Crystal; Symmetry; Case; Theory; Result
Hf1 Se1 Te1; P3m1; neutral hafnium vacancy, 27-atom simulation cell, with respect to the elemental phases; PBE+D3(BJ); formation energy 4.73 eV
Mo3 S5 Se1; Cm; -; PBE+D3(BJ); computed smallest direct gap 0.966 eV